r2SCAN run on VAlCa2O6 (C2/m, no. 12) finished: formation energy = -3.1 eV/atom
r2SCAN run on InZn3Pd4Sr2 (P-4m2, no. 115) finished: formation energy = -0.6 eV/atom
r²SCAN+rVV10 run on KC6HO4Cl2·2H2O (P21/c) finished: formation energy = -0.8 eV/atom
r²SCAN+rVV10 run on TlSbSe2 (P2_1/m, no. 11) finished: formation energy = -0.4 eV/atom
r2SCAN run on Ta2Sm4Na2K2O13 (C2/c, no. 15) finished: formation energy = -3.2 eV/atom
r²SCAN+rVV10 run on RbCuMgCl6 (C2) finished: formation energy = -1.5 eV/atom
r2SCAN run on Ru6Zr5Hf (Immm, no. 71) finished: formation energy = -0.7 eV/atom
r²SCAN+rVV10 run on C12H18MoS6 (P-1, no. 2) finished: formation energy = -0.1 eV/atom